Calculated properties

We ran DFT (r2SCAN) on orthorhombic ScV₂Ge (space group Cmcm, orthorhombic) (remark: the magnetic order is undecided) and found that its net moment is 0.10 μB per atom.